Calculated properties

compound  case  functional  remark  log10 of the uptake rate on TiN(100) over that on SiO2 (150 °C)
TiN(100) (bare) versus OH-terminated a-SiO2 at 4.1 per nm²  initial uptake of (1-ethyl-1,4-cyclohexadiene)(ethylbenzene)ruthenium after the inhibitor acetic acid (100 Pa; a full layer wherever it stays), precursor at 10 Pa  transition-state theory on optB88-vdW//r²SCAN+rVV10 (no better than guessing on published processes)  r2SCAN+rVV10 missed its lab check on sticking probabilities; first steps on ideal surfaces, not a film's selectivity; one patch of a glass that a learned potential made; the reference surface relaxed to a lower form; the slab has a lower form; this approach missed its lab check on selectivity; uptake on SiO2 is rough; uptake on TiN(100) may be too low  -31.0